a-Zr<sub>2</sub>Al<sub>2</sub>O<sub>7</sub>, one Ar atom, at one cell's bottleneck, in a ring of 2 Al, 3 Zr and 5 O atoms, centred 1.29 Å from the nearest atom of the undisturbed glass, closest contact Ar to O 2.43 Å by r2SCAN+rVV10 (remark: a learned potential made the glass; bonds of the glass change; a lower path may be missing) => length of the hop over the barrier 5.2 Å, largest net move of an atom of the glass in the hop over the barrier 1.2 Å, barrier of that single hop from its shallower side (at coarser settings) 2.45 eV, barrier of that single hop from its deeper side (at coarser settings) 2.78 eV